DFT results

Compound  Space group  Case  Method  Result  lab value
SrSbO<sub>3</sub>  C2/m  lattice fixed to that of SrBiO<sub>3</sub>  PBEsol  onset of strong absorption (10 per μm) 1.752 eV; reflectance at 589 nm 34.19 %; refractive index at 589 nm 2.438; extinction coefficient at 589 nm 1.732; refractive index at 193 nm 1.803; extinction coefficient at 193 nm 1.160  -
CN6O  Pnma  at 2 GPa  rev-vdW-DF2  onset of strong absorption (10 per μm) 3.499 eV; reflectance at 589 nm 14.20 %; refractive index at 589 nm 2.209; extinction coefficient at 589 nm 0.000; refractive index at 193 nm 1.394; extinction coefficient at 193 nm 1.734  -
Zr4Au4AlGa3  P-43m  +3% uniaxial strain along [001]  PBEsol  onset of strong absorption (10 per μm) 1.208 eV; reflectance at 589 nm 54.42 %; refractive index at 589 nm 5.188; extinction coefficient at 589 nm 2.691; extinction coefficient at 193 nm 2.026  -
silver gold chloride (AgAuCl<sub>4</sub>)  C2/m  -  HSE06+D3(BJ)  onset of strong absorption (10 per μm) 2.016 eV; reflectance at 589 nm 30.16 %; refractive index at 589 nm 3.091; extinction coefficient at 589 nm 0.984; refractive index at 193 nm 1.673; extinction coefficient at 193 nm 0.972  -
PbZnSe2  Pmc21  -  SCAN0  onset of strong absorption (10 per μm) 3.662 eV; reflectance at 589 nm 20.33 %; refractive index at 589 nm 2.642; extinction coefficient at 589 nm 0.000; refractive index at 193 nm 1.826; extinction coefficient at 193 nm 2.019  -
IrSbTe  Pmn2<sub>1</sub>  -  HSE06  onset of strong absorption (10 per μm) 1.945 eV; reflectance at 589 nm 46.52 %; refractive index at 589 nm 5.171; extinction coefficient at 589 nm 0.771; refractive index at 193 nm 1.755; extinction coefficient at 193 nm 2.482  -
lead telluride (PbTe)  P6<sub>3</sub>/mmc  -  HSE06  onset of strong absorption (10 per μm) 1.932 eV; reflectance at 589 nm 52.30 %; refractive index at 589 nm 6.013; extinction coefficient at 589 nm 1.115; refractive index at 193 nm 0.820; extinction coefficient at 193 nm 2.193  PbTe (Fm-3m): refractive index 5.5 (infrared, over 3.5-40 um)
CdCu<sub>2</sub>SiTe<sub>4</sub>  C2  -  r2SCAN  onset of strong absorption (10 per μm) 1.450 eV; reflectance at 589 nm 29.89 %; refractive index at 589 nm 3.249; extinction coefficient at 589 nm 0.696; refractive index at 193 nm 1.712; extinction coefficient at 193 nm 2.127  -
InGaAl4As4P2  #8  using the InGaAl4Sb4P2 cell parameters  r2SCAN  onset of strong absorption (10 per μm) 2.186 eV; reflectance at 589 nm 34.48 %; refractive index at 589 nm 3.802; extinction coefficient at 589 nm 0.390; refractive index at 193 nm 1.146; extinction coefficient at 193 nm 2.409  -
MgIn2HfN4  P2/m  -  PBEsol  onset of strong absorption (10 per μm) 2.724 eV; reflectance at 589 nm 29.44 %; extinction coefficient at 589 nm 0.051; refractive index at 193 nm 2.353  -
Na2Se5  C2/m  +2.25% shear strain between [001] and [010]  GW (G₀W₀@HSE06)  onset of strong absorption (10 per μm) 2.209 eV; reflectance at 589 nm 34.80 %; refractive index at 589 nm 3.851; extinction coefficient at 589 nm 0.305; refractive index at 193 nm 1.483; extinction coefficient at 193 nm 1.522  -
Li9NSe3  Pm-3m  on the lattice of Li9NS3  PBEsol  onset of strong absorption (10 per μm) 4.006 eV; reflectance at 589 nm 18.30 %; refractive index at 589 nm 2.495; extinction coefficient at 589 nm 0.003; refractive index at 193 nm 2.263; extinction coefficient at 193 nm 1.932  -
Ag<sub>2</sub>MgCaCs<sub>2</sub>S<sub>4</sub>  C222  -  r2SCAN  onset of strong absorption (10 per μm) 3.626 eV; reflectance at 589 nm 14.56 %; refractive index at 589 nm 2.234; extinction coefficient at 589 nm 0.000; refractive index at 193 nm 1.591; extinction coefficient at 193 nm 1.279  -
Y<sub>2</sub>S<sub>2</sub>Te  I4/mmm  -  HSE06  onset of strong absorption (10 per μm) 2.307 eV; reflectance at 589 nm 28.82 %; refractive index at 589 nm 3.287; extinction coefficient at 589 nm 0.306; refractive index at 193 nm 1.681; extinction coefficient at 193 nm 1.818  -
AlKSiO<sub>4</sub>  I-4  biaxial ε<sub>∥</sub> = -1.5%, (001) plane  r2SCAN0  onset of strong absorption (10 per μm) 9.277 eV; reflectance at 589 nm 3.508 %; refractive index at 589 nm 1.461; extinction coefficient at 589 nm 0.000; refractive index at 193 nm 1.543; extinction coefficient at 193 nm 0.000  unstrained AlKSiO4 (kaliophilite): refractive index 1.532 (at 589 nm, single tabulated index)
Yb<sub>4</sub>P<sub>2</sub>O  I4/mmm  -  HSE06  onset of strong absorption (10 per μm) 2.962 eV; reflectance at 589 nm 24.00 %; refractive index at 589 nm 2.920; extinction coefficient at 589 nm 0.048; refractive index at 193 nm 1.944; extinction coefficient at 193 nm 1.739  -
CaSiF6  R-3, no. 148  +2% strain along [0001], no Poisson relaxation  PBEsol  onset of strong absorption (10 per μm) 8.800 eV; reflectance at 589 nm 2.687 %; refractive index at 589 nm 1.392; extinction coefficient at 589 nm 0.000; refractive index at 193 nm 1.479; extinction coefficient at 193 nm 0.000  -
Zr<sub>2</sub>N<sub>2</sub>Te  Immm  (001) in-plane biaxial strain of +3%, no out-of-plane cell relaxation  PBEsol  onset of strong absorption (10 per μm) 2.108 eV; reflectance at 589 nm 38.84 %; refractive index at 589 nm 4.255; extinction coefficient at 589 nm 0.463; refractive index at 193 nm 2.073; extinction coefficient at 193 nm 1.753  -
PtC<sub>2</sub>O<sub>4</sub>  P2<sub>1</sub>/c  -  CAM-B3LYP  onset of strong absorption (10 per μm) 6.163 eV; reflectance at 589 nm 8.015 %; refractive index at 589 nm 1.790; extinction coefficient at 589 nm 0.000; refractive index at 193 nm 2.522; extinction coefficient at 193 nm 0.815  -
Sb2TeO6  Aea2  -  PBEsol  onset of strong absorption (10 per μm) 2.368 eV; reflectance at 589 nm 21.84 %; refractive index at 589 nm 2.715; extinction coefficient at 589 nm 0.305; refractive index at 193 nm 2.150; extinction coefficient at 193 nm 1.267  -
gallium niobium fluoride (GaNbF<sub>8</sub>)  Amm2  lattice fixed to that of InNbF<sub>8</sub>  rev-vdW-DF2  onset of strong absorption (10 per μm) 4.782 eV; reflectance at 589 nm 7.410 %; refractive index at 589 nm 1.748; extinction coefficient at 589 nm 0.000; refractive index at 193 nm 1.886; extinction coefficient at 193 nm 0.840  -
In2CS  I-42d  +4.5% uniaxial strain along [110], other dimensions held  r2SCAN  onset of strong absorption (10 per μm) 2.371 eV; reflectance at 589 nm 26.88 %; refractive index at 589 nm 3.108; extinction coefficient at 589 nm 0.356; refractive index at 193 nm 1.805; extinction coefficient at 193 nm 1.960  -
chalcopyrite GaAgSe<sub>2</sub>  -  sheared by +1.12% between the [001] and [110] axes  r2SCAN  onset of strong absorption (10 per μm) 2.268 eV; reflectance at 589 nm 27.42 %; refractive index at 589 nm 3.155; extinction coefficient at 589 nm 0.351; refractive index at 193 nm 2.210; extinction coefficient at 193 nm 1.850  unstrained GaAgSe2 (chalcopyrite, I-42d): refractive index 2.57
GeZrO<sub>3</sub>  P4mm  -  r2SCAN  onset of strong absorption (10 per μm) 3.696 eV; reflectance at 589 nm 18.44 %; refractive index at 589 nm 2.505; extinction coefficient at 589 nm 0.000; refractive index at 193 nm 2.413; extinction coefficient at 193 nm 1.784  -
strontium magnesium oxide (SrMgO<sub>4</sub>)  C2  biaxial ε<sub>∥</sub> = +1.5%, (100) plane  r2SCAN  onset of strong absorption (10 per μm) 4.023 eV; reflectance at 589 nm 8.730 %; refractive index at 589 nm 1.839; extinction coefficient at 589 nm 0.000; refractive index at 193 nm 1.995; extinction coefficient at 193 nm 0.141  -
ilmenite-type VCuO<sub>3</sub>  R-3  -  r2SCAN  onset of strong absorption (10 per μm) 0.904 eV; reflectance at 589 nm 54.84 %; refractive index at 589 nm 2.369; extinction coefficient at 589 nm 3.104; refractive index at 193 nm 2.069; extinction coefficient at 193 nm 0.585  -
GaAlAg<sub>2</sub>GeO<sub>6</sub>  C2  -  r2SCAN  onset of strong absorption (10 per μm) 4.335 eV; reflectance at 589 nm 11.98 %; refractive index at 589 nm 2.059; extinction coefficient at 589 nm 0.001; refractive index at 193 nm 1.695; extinction coefficient at 193 nm 0.984  -
Pb2ZrSnO6  P4/mmm  -  DD-r2SCANH  onset of strong absorption (10 per μm) 4.738 eV; reflectance at 589 nm 16.18 %; refractive index at 589 nm 2.346; extinction coefficient at 589 nm 0.000; refractive index at 193 nm 2.477; extinction coefficient at 193 nm 1.480  -
MgSiO<sub>3</sub> ilmenite  -  -  PBEsol  onset of strong absorption (10 per μm) 6.897 eV; reflectance at 589 nm 8.252 %; refractive index at 589 nm 1.806; extinction coefficient at 589 nm 0.000; refractive index at 193 nm 2.111; extinction coefficient at 193 nm 0.106  MgSiO3 (clinoenstatite, P21/c): refractive index 1.654 (at 589 nm)
silver aluminum indium selenide (AgAl<sub>3</sub>In<sub>2</sub>Se<sub>8</sub>)  P-4  -  evGW0@r2SCAN  onset of strong absorption (10 per μm) 3.720 eV; reflectance at 589 nm 18.95 %; refractive index at 589 nm 2.542; extinction coefficient at 589 nm 0.000; refractive index at 193 nm 2.574; extinction coefficient at 193 nm 1.609  -
NiAs-type BaO  P6<sub>3</sub>/mmc  biaxial ε<sub>∥</sub> = -1.6%, (11-20) plane  r2SCAN  onset of strong absorption (10 per μm) 4.120 eV; reflectance at 589 nm 13.46 %; refractive index at 589 nm 2.159; extinction coefficient at 589 nm 0.000; refractive index at 193 nm 2.284; extinction coefficient at 193 nm 0.938  unstrained BaO (cubic, Fm-3m): refractive index 1.9841 (single crystal, at 589 nm, 298 K)
Ba3In2O6  I4/mmm  -  r2SCAN  onset of strong absorption (10 per μm) 3.845 eV; reflectance at 589 nm 16.09 %; refractive index at 589 nm 2.285; extinction coefficient at 589 nm 0.317; refractive index at 193 nm 2.404; extinction coefficient at 193 nm 0.839  -